Calculated properties

crystal & system & functional & remark & result \\
\hline
am-In2O3 & O atom (neighbours In at 2.07 Å (which has 5 O), In at 2.12 Å (6 O), In at 2.15 Å (6 O); 2.21 Å from the defect) at an O vacancy (charge +2; the missing O was bonded to 3 In; nearest metals In at 2.0 Å, In at 2.1 Å, In at 2.2 Å, In at 3.4 Å and In at 3.6 Å), spectral broadening 1 eV, measured ZnO peak used as the energy calibration standard & r2SCAN with a full core hole & not checked against measurements; a learned potential made the glass & peak absorption cross section at the oxygen K edge (1st peak out of 2) 1.10 Mb; cross section at the 2nd of 2 maxima in the O K-edge NEXAFS 0.84 Mb \\
amorphous InGaO_x (In/Ga = 1/5) & O atom (neighbours Ga at 1.89 Å (which has 4 O), Ga at 1.95 Å (5 O), Ga at 2.13 Å (5 O), In at 2.64 Å (6 O); 1.8 Å from the defect) at an O vacancy (charge +2; the missing O was bonded to 3 Ga; nearest metals Ga at 1.9 Å, Ga at 1.9 Å, Ga at 2.0 Å, Ga at 3.5 Å and Ga at 3.6 Å), spectral broadening 1 eV, measured ZnO peak used as the energy calibration standard & r2SCAN with half a core hole & not checked against measurements; a learned potential made the glass & peak absorption cross section at the oxygen K edge (1st peak out of 3) 1.67 Mb; cross section at the 2nd of 3 maxima in the O K-edge NEXAFS 1.00 Mb; oxygen K-edge X-ray absorption cross section at peak 3 of 3 0.69 Mb \\
non-crystalline In–Ga–Zn oxide with [In]:[Ga]:[Zn] = 3:1:2 & O atom (neighbours Ga at 1.85 Å (which has 4 O), Zn at 2.00 Å (3 O), In at 2.05 Å (5 O), Zn at 2.42 Å (6 O); 2.78 Å from the defect) at an O vacancy (charge 0; the missing O was bonded to 1 In and 2 Zn; nearest metals Zn at 1.7 Å, Zn at 1.8 Å, In at 1.8 Å, In at 3.2 Å and Ga at 3.5 Å), spectral broadening 1 eV, measured ZnO peak used as the energy calibration standard & r2SCAN with a full core hole & not checked against measurements; a learned potential made the glass & peak absorption cross section at the oxygen K edge (1st peak out of 5) 1.06 Mb; cross section at the 2nd of 5 maxima in the O K-edge NEXAFS 0.98 Mb; oxygen K-edge X-ray absorption cross section at peak 3 of 5 0.64 Mb; σ_peak (O K-edge, peak 4 of 5) 0.63 Mb; σ_peak (O K-edge, peak 5 of 5) 0.36 Mb \\
amorphous InGaO_x (In/Ga = 3/1) & O atom (neighbours Ga at 1.85 Å (which has 4 O), In at 2.08 Å (6 O), In at 2.16 Å (6 O)), sample 6, generated by quenching, no defect introduced, smeared by 1 eV, energy axis anchored to the peak position measured for ZnO & r2SCAN with a full core hole & not checked against measurements; a learned potential made the glass & peak absorption cross section at the oxygen K edge (1st peak out of 2) 1.12 Mb; cross section at the 2nd of 2 maxima in the O K-edge NEXAFS 0.92 Mb \\
non-crystalline In–Ga–Zn oxide with [In]:[Ga]:[Zn] = 2:1:3 & O atom (neighbours Zn at 1.96 Å (which has 4 O), In at 2.07 Å (5 O), In at 2.16 Å (5 O), In at 2.37 Å (6 O)), sample 6, generated by quenching, no defect introduced, smeared by 1 eV, energy axis anchored to the peak position measured for ZnO & r2SCAN with half a core hole & not checked against measurements; a learned potential made the glass & peak absorption cross section at the oxygen K edge (1st peak out of 3) 0.89 Mb; cross section at the 2nd of 3 maxima in the O K-edge NEXAFS 0.81 Mb; oxygen K-edge X-ray absorption cross section at peak 3 of 3 0.97 Mb \\
non-crystalline In–Ga–Zn oxide with [In]:[Ga]:[Zn] = 2:3:1 & O atom (neighbours Ga at 1.96 Å (which has 5 O), Zn at 1.98 Å (4 O), In at 2.07 Å (5 O), In at 2.48 Å (6 O)), sample 2, generated by quenching, no defect introduced, smeared by 1 eV, energy axis anchored to the peak position measured for ZnO & LAK with a full core hole on r2SCAN geometries & not checked against measurements; a learned potential made the glass & peak absorption cross section at the oxygen K edge (1st peak out of 3) 0.91 Mb; cross section at the 2nd of 3 maxima in the O K-edge NEXAFS 0.70 Mb; oxygen K-edge X-ray absorption cross section at peak 3 of 3 0.46 Mb \\
amorphous In-Zn oxide (In:Zn = 1:5) & O atom (neighbours Zn at 1.90 Å (which has 4 O), Zn at 1.92 Å (4 O), Zn at 1.96 Å (4 O), In at 2.22 Å (5 O)), defect-free, quenched sample 1, 1 eV broadening, energy scale calibrated to ZnO's measured peak & r2SCAN with half a core hole & not checked against measurements; a learned potential made the glass & peak absorption cross section at the oxygen K edge (1st peak out of 3) 1.04 Mb; cross section at the 2nd of 3 maxima in the O K-edge NEXAFS 1.11 Mb; oxygen K-edge X-ray absorption cross section at peak 3 of 3 0.46 Mb \\
amorphous GaZnO_x (Ga/Zn = 1/2) & O atom (neighbours Ga at 1.87 Å (which has 4 O), Zn at 1.99 Å (4 O), Zn at 2.12 Å (4 O), Zn at 2.16 Å (4 O)), sample 1, generated by quenching, no defect introduced, smeared by 1 eV, energy axis anchored to the peak position measured for ZnO & LAK with a full core hole on r2SCAN geometries & not checked against measurements; a learned potential made the glass & peak absorption cross section at the oxygen K edge (1st peak out of 2) 1.55 Mb; cross section at the 2nd of 2 maxima in the O K-edge NEXAFS 0.50 Mb \\
non-crystalline In–Ga–Zn oxide with [In]:[Ga]:[Zn] = 4:1:1 & O atom (neighbours In at 2.10 Å (which has 5 O), In at 2.12 Å (6 O), In at 2.16 Å (6 O), In at 2.24 Å (6 O)), sample 2, generated by quenching, no defect introduced, smeared by 1 eV, energy axis anchored to the peak position measured for ZnO & LAK with a full core hole on r2SCAN geometries & not checked against measurements; a learned potential made the glass & peak absorption cross section at the oxygen K edge (1st peak out of 4) 0.85 Mb; cross section at the 2nd of 4 maxima in the O K-edge NEXAFS 0.71 Mb; oxygen K-edge X-ray absorption cross section at peak 3 of 4 0.90 Mb; σ_peak (O K-edge, peak 4 of 4) 0.33 Mb \\
amorphous Ga-Zn oxide (Ga:Zn = 5:1) & O atom (neighbours Ga at 1.87 Å (which has 4 O), Ga at 1.89 Å (4 O), Ga at 1.91 Å (4 O)), defect-free, quenched sample 6, 1 eV broadening, energy scale calibrated to ZnO's measured peak & r2SCAN with a full core hole & not checked against measurements; a learned potential made the glass & peak absorption cross section at the oxygen K edge (1st peak out of 2) 1.42 Mb; cross section at the 2nd of 2 maxima in the O K-edge NEXAFS 0.49 Mb \\
amorphous GaZnO_x (Ga/Zn = 2/1) & O atom (neighbours Ga at 1.81 Å (which has 4 O), Ga at 1.84 Å (4 O), Ga at 1.90 Å (5 O)), sample 1, generated by quenching, no defect introduced, smeared by 1 eV, energy axis anchored to the peak position measured for ZnO & r2SCAN with half a core hole & not checked against measurements; a learned potential made the glass & peak absorption cross section at the oxygen K edge (1st peak out of 2) 0.95 Mb; cross section at the 2nd of 2 maxima in the O K-edge NEXAFS 1.35 Mb \\
non-crystalline In–Ga–Zn oxide with [In]:[Ga]:[Zn] = 3:1:1 & O atom (neighbours Ga at 1.86 Å (which has 4 O), Ga at 2.09 Å (4 O), In at 2.17 Å (6 O), In at 2.33 Å (6 O); 2.36 Å from the defect) at an O vacancy (charge 0; the missing O was bonded to 1 In and 2 Ga; nearest metals In at 1.5 Å, Ga at 1.6 Å, Ga at 2.4 Å, Zn at 2.7 Å and In at 3.4 Å), spectral broadening 1 eV, measured ZnO peak used as the energy calibration standard & r2SCAN with half a core hole & not checked against measurements; a learned potential made the glass & peak absorption cross section at the oxygen K edge (1st peak out of 2) 1.10 Mb; cross section at the 2nd of 2 maxima in the O K-edge NEXAFS 1.39 Mb \\
amorphous In-Zn oxide (In:Zn = 1:2) & O atom (of a hydroxyl; neighbours Zn at 2.11 Å (which has 5 O), Zn at 2.13 Å (4 O), In at 2.32 Å (5 O); H at 0.989 Å; 0.99 Å from the defect) at interstitial H (charge +1; as a hydroxyl; nearest metals Zn at 2.4 Å, Zn at 2.5 Å, Zn at 2.6 Å, In at 2.7 Å and Zn at 3.0 Å), 1 eV broadening, energy scale calibrated to ZnO's measured peak & LAK with a full core hole on r2SCAN geometries & not checked against measurements; a learned potential made the glass & peak absorption cross section at the oxygen K edge (1st peak out of 2) 1.43 Mb; cross section at the 2nd of 2 maxima in the O K-edge NEXAFS 0.36 Mb \\
amorphous InZnO_x (In/Zn = 1/3) & O atom (neighbours Zn at 1.96 Å (which has 4 O), Zn at 2.00 Å (4 O), Zn at 2.01 Å (4 O), In at 2.37 Å (6 O)), sample 6, generated by quenching, no defect introduced, smeared by 1 eV, energy axis anchored to the peak position measured for ZnO & LAK with a full core hole on r2SCAN geometries & not checked against measurements; a learned potential made the glass & peak absorption cross section at the oxygen K edge (1st peak out of 3) 0.99 Mb; cross section at the 2nd of 3 maxima in the O K-edge NEXAFS 0.86 Mb; oxygen K-edge X-ray absorption cross section at peak 3 of 3 0.49 Mb \\
non-crystalline In–Ga–Zn oxide with [In]:[Ga]:[Zn] = 5:1:6 & O atom (neighbours Ga at 1.84 Å (which has 5 O), Zn at 1.99 Å (5 O), Zn at 2.06 Å (5 O), In at 2.11 Å (5 O)), sample 5, generated by quenching, no defect introduced, smeared by 1 eV, energy axis anchored to the peak position measured for ZnO & LAK with a full core hole on r2SCAN geometries & not checked against measurements; a learned potential made the glass & peak absorption cross section at the oxygen K edge (1st peak out of 3) 1.12 Mb; cross section at the 2nd of 3 maxima in the O K-edge NEXAFS 0.58 Mb; oxygen K-edge X-ray absorption cross section at peak 3 of 3 0.61 Mb \\
non-crystalline In–Ga–Zn oxide with [In]:[Ga]:[Zn] = 1:2:1 & O atom (neighbours Ga at 1.81 Å (which has 4 O), Zn at 1.95 Å (4 O), In at 2.19 Å (6 O)), sample 7, generated by quenching, no defect introduced, smeared by 1 eV, energy axis anchored to the peak position measured for ZnO & LAK with a full core hole on r2SCAN geometries & not checked against measurements; a learned potential made the glass & peak absorption cross section at the oxygen K edge (1st peak out of 4) 0.90 Mb; cross section at the 2nd of 4 maxima in the O K-edge NEXAFS 1.19 Mb; oxygen K-edge X-ray absorption cross section at peak 3 of 4 0.33 Mb; σ_peak (O K-edge, peak 4 of 4) 0.37 Mb \\
InGaZnO4 in a low-density amorphous state at 5.53 g/cm³ & O atom (neighbours Ga at 1.85 Å (which has 4 O), Ga at 1.89 Å (4 O), Zn at 2.03 Å (4 O); 2.53 Å from the defect) at an O vacancy (charge +2; the missing O was bonded to 1 In, 1 Ga and 1 Zn; nearest metals Zn at 2.4 Å, In at 2.5 Å, Ga at 2.7 Å, Zn at 3.0 Å and In at 3.2 Å), spectral broadening 1 eV, measured ZnO peak used as the energy calibration standard & r2SCAN with a full core hole & not checked against measurements; a learned potential made the glass & absorption cross-section at the only O K-edge peak 1.63 Mb \\
amorphous InZnO_x (In/Zn = 5/1) & O atom (neighbours Zn at 1.91 Å (which has 4 O), In at 2.11 Å (6 O), In at 2.15 Å (6 O)), quench 5, defect-free, rearranged to lower energy, 1 eV broadening, energies calibrated to expt. ZnO peak & LAK with a full core hole on r2SCAN geometries & not checked against measurements; a learned potential made the glass & peak absorption cross section at the oxygen K edge (1st peak out of 3) 0.93 Mb; cross section at the 2nd of 3 maxima in the O K-edge NEXAFS 0.88 Mb; oxygen K-edge X-ray absorption cross section at peak 3 of 3 0.34 Mb \\
non-crystalline In–Ga–Zn oxide with [In]:[Ga]:[Zn] = 1:3:6 & O atom (neighbours Zn at 1.98 Å (which has 4 O), Zn at 2.03 Å (5 O), Zn at 2.05 Å (4 O), In at 2.18 Å (5 O)), sample 8, generated by quenching, no defect introduced, smeared by 1 eV, energy axis anchored to the peak position measured for ZnO & LAK with a full core hole on r2SCAN geometries & not checked against measurements; a learned potential made the glass & peak absorption cross section at the oxygen K edge (1st peak out of 2) 1.08 Mb; cross section at the 2nd of 2 maxima in the O K-edge NEXAFS 0.74 Mb \\
amorphous In-Ga oxide (In:Ga = 1:2) & O atom (of a hydroxyl; neighbours Ga at 1.92 Å (which has 5 O), Ga at 2.04 Å (5 O); H at 0.973 Å; 0.97 Å from the defect) at interstitial H (charge +1; as a hydroxyl; nearest metals Ga at 2.4 Å, Ga at 2.4 Å, Ga at 2.7 Å, Ga at 2.8 Å and Ga at 3.0 Å), 1 eV broadening, energy scale calibrated to ZnO's measured peak & r2SCAN with a full core hole & not checked against measurements; a learned potential made the glass; includes a lasting rearrangement of the glass & peak absorption cross section at the oxygen K edge (1st peak out of 2) 1.34 Mb; cross section at the 2nd of 2 maxima in the O K-edge NEXAFS 0.98 Mb \\
amorphous GaZnO_x (Ga/Zn = 1/1) & O atom (neighbours Ga at 1.85 Å (which has 4 O), Zn at 1.95 Å (4 O), Zn at 1.98 Å (4 O)), quench 2, defect-free, rearranged to lower energy, 1 eV broadening, energies calibrated to expt. ZnO peak & LAK with a full core hole on r2SCAN geometries & not checked against measurements; a learned potential made the glass & peak absorption cross section at the oxygen K edge (1st peak out of 3) 0.96 Mb; cross section at the 2nd of 3 maxima in the O K-edge NEXAFS 0.79 Mb; oxygen K-edge X-ray absorption cross section at peak 3 of 3 0.49 Mb \\
non-crystalline In–Ga–Zn oxide with [In]:[Ga]:[Zn] = 1:4:1 & O atom (neighbours Ga at 1.82 Å (which has 4 O), In at 2.17 Å (6 O), Ga at 2.24 Å (5 O); 3.92 Å from the defect) at an O vacancy (charge +2; the missing O was bonded to 2 Ga and 1 Zn; nearest metals Ga at 2.2 Å, Zn at 2.5 Å, Ga at 2.9 Å, Ga at 3.0 Å and Ga at 3.2 Å), spectral broadening 1 eV, measured ZnO peak used as the energy calibration standard & LAK with a full core hole on r2SCAN geometries & not checked against measurements; a learned potential made the glass; includes a lasting rearrangement of the glass & peak absorption cross section at the oxygen K edge (1st peak out of 4) 0.62 Mb; cross section at the 2nd of 4 maxima in the O K-edge NEXAFS 0.84 Mb; oxygen K-edge X-ray absorption cross section at peak 3 of 4 1.01 Mb; σ_peak (O K-edge, peak 4 of 4) 0.36 Mb \\
amorphous InZnO_x (In/Zn = 2/1) & O atom (neighbours In at 2.09 Å (which has 5 O), In at 2.13 Å (6 O), In at 2.22 Å (6 O), In at 2.23 Å (6 O)), sample 2, generated by quenching, no defect introduced, smeared by 1 eV, energy axis anchored to the peak position measured for ZnO & r2SCAN with half a core hole & not checked against measurements; a learned potential made the glass & peak absorption cross section at the oxygen K edge (1st peak out of 3) 1.38 Mb; cross section at the 2nd of 3 maxima in the O K-edge NEXAFS 1.01 Mb; oxygen K-edge X-ray absorption cross section at peak 3 of 3 0.81 Mb \\
non-crystalline In–Ga–Zn oxide with [In]:[Ga]:[Zn] = 4:2:3 & O atom (neighbours Ga at 1.86 Å (which has 4 O), In at 2.18 Å (6 O), In at 2.18 Å (6 O)), sample 5, generated by quenching, no defect introduced, smeared by 1 eV, energy axis anchored to the peak position measured for ZnO & r2SCAN with a full core hole & not checked against measurements; a learned potential made the glass & peak absorption cross section at the oxygen K edge (1st peak out of 3) 1.10 Mb; cross section at the 2nd of 3 maxima in the O K-edge NEXAFS 0.83 Mb; oxygen K-edge X-ray absorption cross section at peak 3 of 3 0.73 Mb \\
non-crystalline In–Ga–Zn oxide with [In]:[Ga]:[Zn] = 2:1:1 & O atom (neighbours Ga at 1.86 Å (which has 4 O), Zn at 1.92 Å (4 O), In at 2.14 Å (6 O)), sample 6, generated by quenching, no defect introduced, smeared by 1 eV, energy axis anchored to the peak position measured for ZnO & LAK with a full core hole on r2SCAN geometries & not checked against measurements; a learned potential made the glass & peak absorption cross section at the oxygen K edge (1st peak out of 3) 0.85 Mb; cross section at the 2nd of 3 maxima in the O K-edge NEXAFS 0.90 Mb; oxygen K-edge X-ray absorption cross section at peak 3 of 3 0.91 Mb \\
amorphous In-Ga oxide (In:Ga = 2:1) & O atom (neighbours In at 2.06 Å (which has 4 O), In at 2.06 Å (5 O), In at 2.12 Å (6 O)), defect-free, quenched sample 7, 1 eV broadening, energy scale calibrated to ZnO's measured peak & r2SCAN with half a core hole & not checked against measurements; a learned potential made the glass & peak absorption cross section at the oxygen K edge (1st peak out of 4) 0.98 Mb; cross section at the 2nd of 4 maxima in the O K-edge NEXAFS 0.73 Mb; oxygen K-edge X-ray absorption cross section at peak 3 of 4 1.04 Mb; σ_peak (O K-edge, peak 4 of 4) 0.50 Mb \\
non-crystalline In–Ga–Zn oxide with [In]:[Ga]:[Zn] = 2:1:2 & O atom (neighbours Ga at 1.95 Å (which has 5 O), Zn at 1.96 Å (4 O), Zn at 2.00 Å (4 O), In at 2.10 Å (4 O)), sample 7, generated by quenching, no defect introduced, smeared by 1 eV, energy axis anchored to the peak position measured for ZnO & r2SCAN with half a core hole & not checked against measurements; a learned potential made the glass & absorption cross-section at the only O K-edge peak 1.62 Mb \\
amorphous In-Ga-Zn oxide (In:Ga:Zn = 10:1:1) & O atom (of a hydroxyl; neighbours Zn at 2.00 Å (which has 5 O), In at 2.24 Å (6 O), In at 2.32 Å (6 O); H at 0.990 Å; 0.99 Å from the defect) at interstitial H (charge +1; as a hydroxyl; nearest metals Zn at 2.5 Å, In at 2.8 Å, In at 2.9 Å, In at 3.0 Å and In at 3.0 Å), 1 eV broadening, energy scale calibrated to ZnO's measured peak & r2SCAN with half a core hole & not checked against measurements; a learned potential made the glass; the structure isn't a minimum in HSE06; includes a lasting rearrangement of the glass & peak absorption cross section at the oxygen K edge (1st peak out of 2) 0.61 Mb; cross section at the 2nd of 2 maxima in the O K-edge NEXAFS 1.52 Mb \\
amorphous InZnO_x (In/Zn = 1/1) & O atom (neighbours Zn at 2.03 Å (which has 4 O), In at 2.18 Å (4 O), In at 2.42 Å (5 O), In at 2.42 Å (6 O); 2.07 Å from the defect) at an O vacancy (charge +2; the missing O was bonded to 1 In and 2 Zn; nearest metals Zn at 2.0 Å, Zn at 2.1 Å, In at 2.2 Å, Zn at 3.4 Å and Zn at 3.6 Å), spectral broadening 1 eV, measured ZnO peak used as the energy calibration standard & r2SCAN with a full core hole & not checked against measurements; a learned potential made the glass & peak absorption cross section at the oxygen K edge (1st peak out of 2) 0.87 Mb; cross section at the 2nd of 2 maxima in the O K-edge NEXAFS 0.66 Mb \\
amorphous In-Ga-Zn oxide (In:Ga:Zn = 1:3:2) & O atom (of a hydroxyl; neighbours Ga at 1.88 Å (which has 5 O), In at 2.59 Å (6 O); H at 0.968 Å; 0.97 Å from the defect) at interstitial H (charge +1; as a hydroxyl; nearest metals Ga at 2.4 Å, Zn at 2.6 Å, In at 3.0 Å, Ga at 3.1 Å and Zn at 3.3 Å), 1 eV broadening, energy scale calibrated to ZnO's measured peak & r2SCAN with half a core hole & not checked against measurements; a learned potential made the glass & peak absorption cross section at the oxygen K edge (1st peak out of 2) 1.05 Mb; cross section at the 2nd of 2 maxima in the O K-edge NEXAFS 1.15 Mb \\